Calculated properties

According to r2SCAN+rVV10, a vacuum-separated Hf0.5Zr0.5O2 (-101) slab containing 8 cation layers and constructed from the monoclinic structure (space group P21/c) (Hf and Zr in alternate planes, with 1 × (O added as a peroxide) on each face per 35 Å² cell) (remark: not checked against measurements) has a bulk-referenced out-of-plane strain between cation planes 7 and 8 (labeled from the higher-vacuum-level side) of -4.3 %.
At the r2SCAN+rVV10 level, a polar o-phase (Pca21) ZrO2 (101) film with 8 layers of metal ions and vacuum on both sides (polar axis c, with 3 NH3 taken up on each face per 37 Å² cell) (remark: not checked against measurements; it may have no barrier to the lower form; only metastable) shows a percentage change from bulk in the separation of cation layers 7 and 8 (labelled from the positively polarised face) of -4.6 %.
According to r2SCAN+rVV10, a polar o-phase (Pca21) HfO2 (101) film with 8 layers of metal ions and vacuum on both sides (polar axis c, with 1 × (F⁻ added on the positive face and H⁺ added on the negative face) per 36 Å² cell) (remark: not checked against measurements) has a percentage change from bulk in the separation of cation layers 7 and 8 (labelled from the positively polarised face) of -10.9 %.